First-principles data

Ba4GeBi4 [#137] by r²SCAN+rVV10 => avg. Bader vol. (Ba) 31.6 Å³, avg. Bader vol. (Ge) 22.9 Å³, avg. Bader vol. (Bi) 55.5 Å³
PuCs2I2Cl4 [#12] by r²SCAN+U => principal EFG component V_zz at the Cs site 1.67 ×10²¹ V/m², EFG asymmetry (Cs) 0.29, abs(C_Q) for Cs 0.138 MHz, highest ν_NQR(Cs) 0.029 MHz, principal EFG component V_zz at the I site 18.6 ×10²¹ V/m², EFG asymmetry (I) 0.09
Y6As3P2Te [#12] by r²SCAN => abs. cross section per particle volume (small sphere in water, 400–700 nm) 10 μm²/μm³, abs. cross section per particle volume (small sphere in water, 700–1350 nm) 3.5 μm²/μm³
Ca2Pt [P-62m] by r²SCAN => NN Ca–Pt separation 2.94 Å
LaNiAgP2 [P4/nmm] by r²SCAN => spectral reflectance R(λ) at 450 nm 44 %, spectral reflectance R(λ) at 550 nm 44 %, spectral reflectance R(λ) at 633 nm 41 %, spectral reflectance R(λ) at 650 nm 42 %
CoNdGe3 [#107] by r²SCAN => modulus of rigidity 57.5 GPa, tensile modulus 146 GPa, Poisson's coefficient ν 0.27, crystallographic density D_x 7.72 g/cm³, bulk modulus under hydrostatic loading 106 GPa, A_U 0.04
Ir6Ru2Ni [#12] by r²SCAN => ρλ product along the least favorable axis 8.82 ×10⁻¹⁶ Ω m²
ZrHfCCl2 [#156] by r²SCAN+rVV10 => NN Hf–C separation 2.26 Å, NN Zr–C separation 2.32 Å, NN Hf–Cl separation 2.64 Å, NN Zr–Cl separation 2.66 Å
BaLiSb [#194] by r²SCAN+rVV10 => hole eff. mass (ab plane) 0.50 mₑ, m_h* along c 0.33 mₑ
AmCu3SrRaO7 [#25] by HSE06 => computed E_gap 0.0 eV
Tl5Mg4Rb [#123] by r²SCAN => abs. cross section per particle volume (small sphere in water, 400–700 nm) 17 μm²/μm³, abs. cross section per particle volume (small sphere in water, 700–1350 nm) 1.2 μm²/μm³
SnCrAsO6 [#102] by r²SCAN+U => net magnetization 0.0 μB per atom
BiSm3K4S8 [#166] by r²SCAN+rVV10 => average volume per atom 27 Å^3/atom
double perovskite IrCeSr2O6 by r²SCAN => imaginary part of the dielectric constant due to interband transitions at 3 eV 2.5, imaginary part of the dielectric constant due to interband transitions at 5 eV 2.6
Ti3La3O8Se2 [#11] by r²SCAN+U shifted to the HSE06 gap => RI at 589 nm (55° from the c axis) 2.36, index of refraction at 20° to the b-axis for a wavelength of 589 nm 2.52, refractive index at 589 nm in a direction 31° from the a axis 2.99
Ga2CdTeSe3 [#1] by r²SCAN+rVV10 => conduction-band density-of-states effective mass 0.17 mₑ, effective density of states in the conduction band at 300 K 1.7e+18 cm^-3, energy separation between the two lowest conduction bands 1.07 eV, valence-band hole effective mass 0.62 mₑ, hole DOS effective mass 1.1 mₑ, valence band effective density of states N_v at 300 K 2.8e+19 cm^-3